Simulation summary

[r²SCAN on r²SCAN+rVV10 geometries] amorphous Hf2Si2O5N2 network, reaction Hf-N + HCl → Hf-Cl + H-N of one molecule with one Hf-N bond, one 2.12 Å Hf-N bond singled out for a low TS, attacked Hf center bearing 3 O and 2 N, outgoing N attached to 1 Si and 2 Hf with its other bonds 99° and 135° from the one that breaks (remark: barely checked against measurements; a learned potential made the glass; probably about 0.2 eV too low, to judge by coupled cluster on molecules; the search is unsure in glasses with a metal; the attacked bond doesn't fully break): transition-state energy (relative to the free gas and the empty glass) = 1.05 eV, activation barrier (from the molecule's lowest state beside the bond) = 0.43 eV
[PBE0-D3(BJ) on r²SCAN+rVV10 geometries] amorphous SiOCN with 11% H (modelled as Si40O40N18C10H14), reaction Si-C + HCl → Si-Cl + H-C of one molecule with one Si-C bond, at one 1.98 Å bond picked for a low product, with the attacked Si bonded to 2 O, 1 N and 1 C, and the leaving C to 2 H and 2 Si at angles of 97°, 109° and 140° to the bond (remark: barely checked against measurements; the glass is a bond-switching model; other bonds change too; probably about 0.2 eV too low, to judge by coupled cluster on molecules): transition-state energy (relative to the free gas and the empty glass) = 1.27 eV, activation barrier (from the molecule's lowest state beside the bond) = 1.84 eV
[PBE0-D3(BJ) on r²SCAN+rVV10 geometries] B/P co-doped amorphous silica (3 B and 2 P per 14 Si, Si28B6P4O75 supercell), reaction B-O + H2S → B-SH + H-O of one molecule with one B-O bond, one site chosen for a low-lying TS, bond length 1.37 Å, attacked B neighbors: 3 O, leaving O neighbors: 1 B + 1 Si, B–O–Si angle: 127° (remark: barely checked against measurements; the glass is a bond-switching model; probably about 0.2 eV too low, to judge by coupled cluster on molecules): transition-state energy (relative to the free gas and the empty glass) = 1.05 eV, activation barrier (from the molecule's lowest state beside the bond) = 1.19 eV
[RPBE//r²SCAN+rVV10] α-cristobalite SiO2 cut along the (101) plane and hydroxylated to 4.9 Q³ Si–OH groups per nm², etch step (*O)2SiF2 + HCOOH(g) → (*O)SiF2(OCHO) + *OH (HCOOH breaking the Si-O back bond; once the site has reacted with 1 HF), cell area 1.63 nm² (remark: r2SCAN+rVV10 missed its lab check on barriers; a higher saddle may lie on the way): transition-state energy (relative to the separated reactants) = 0.98 eV, reverse barrier = 0.20 eV